crystal & space group & system & theory & remark & highest optical phonon frequency at Γ [cm-1] \\
\hline
InGa3N3As & Cm, no. 8 & +1% (010) biaxial strain & PET-OMat-S (machine-learned potential) & without LO-TO splitting & 564 \\
BaRh2Sb & R-3m, no. 166 & - & MACE-MPA-0 (machine-learned potential) & without LO-TO splitting & 184 \\
Mg4IrCu & I422 & - & hybrid DFT (HSE06) & without LO-TO splitting & 298 \\
MgCuIn & F-43m, no. 216 & - & DFT (r2SCAN) & without LO-TO splitting & 224 \\
CrLi8 & I4/mmm, no. 139 & - & DFT-PBEsol & without LO-TO splitting & 335 \\
Hf3TaN & Pm-3m, no. 221 & - & PET-OMAD-S (machine-learned potential) & without LO-TO splitting & 545 \\
HgPb3Sn2Te6 & C2/m, no. 12 & - & PET-OMAD-S (machine-learned potential) & without LO-TO splitting & 112 \\
MgPt5P & P4/mmm, no. 123 & - & PET-OMat-S (machine-learned potential) & without LO-TO splitting & 315 \\